[r2SCAN+U] strontium vanadium oxide SrVO₃ (space group P-1), at a temperature of 600 K: 50% quantile of the κL-weighted phonon frequency distribution = 73 1/cm, 90% quantile of the κL-weighted phonon frequency distribution = 569 1/cm
[DFT-r2SCAN] lithium neodymium tetraphosphate (LiNdP₄O₁₂) (space group C2/c), at a temperature of 600 K: 50% quantile of the κL-weighted phonon frequency distribution = 53 1/cm, 90% quantile of the κL-weighted phonon frequency distribution = 493 1/cm
[DFT-r2SCAN] barium calcium titanium oxide BaCaTi₂O₆ (space group Amm2), at a temperature of 600 K: 50% quantile of the κL-weighted phonon frequency distribution = 81 1/cm, 90% quantile of the κL-weighted phonon frequency distribution = 388 1/cm
[r2SCAN+U] cobalt iron chromium oxide CoFeCrO₄ (space group Imma), at a temperature of 600 K: 50% quantile of the κL-weighted phonon frequency distribution = 79 1/cm, 90% quantile of the κL-weighted phonon frequency distribution = 239 1/cm
[r2SCAN+U] chromium vanadium oxide Cr₄V₂O₉ (space group P-3c1), at a temperature of 300 K: 50% quantile of the κL-weighted phonon frequency distribution = 100 1/cm, 90% quantile of the κL-weighted phonon frequency distribution = 248 1/cm
[r2SCAN+U] zinc cobalt aluminum oxide ZnCoAl₄O₈ (space group F-43m), at a temperature of 300 K: 50% quantile of the κL-weighted phonon frequency distribution = 103 1/cm, 90% quantile of the κL-weighted phonon frequency distribution = 303 1/cm
[DFT-r2SCAN] AgGaGeO₄ (space group I-4), at a temperature of 600 K: 50% quantile of the κL-weighted phonon frequency distribution = 38 1/cm, 90% quantile of the κL-weighted phonon frequency distribution = 167 1/cm
[r2SCAN+rVV10] CuGa₂AsTe₂ (space group I-4m2), at a temperature of 600 K: 50% quantile of the κL-weighted phonon frequency distribution = 42 1/cm, 90% quantile of the κL-weighted phonon frequency distribution = 94 1/cm
[r2SCAN+U] manganese chromium tin oxide MnCr₂SnO₆ (space group R3), at a temperature of 600 K: 50% quantile of the κL-weighted phonon frequency distribution = 74 1/cm, 90% quantile of the κL-weighted phonon frequency distribution = 145 1/cm
[r2SCAN+U] spinel cobalt manganite, at a temperature of 300 K: 50% quantile of the κL-weighted phonon frequency distribution = 75 1/cm, 90% quantile of the κL-weighted phonon frequency distribution = 224 1/cm
[DFT-r2SCAN] SrSF (space group Cmce), at a temperature of 300 K: 50% quantile of the κL-weighted phonon frequency distribution = 55 1/cm, 90% quantile of the κL-weighted phonon frequency distribution = 156 1/cm
[r2SCAN+U] cobalt platinum oxide Co₂Pt₂O₇ (space group Fd-3m), at a temperature of 300 K: 50% quantile of the κL-weighted phonon frequency distribution = 73 1/cm, 90% quantile of the κL-weighted phonon frequency distribution = 193 1/cm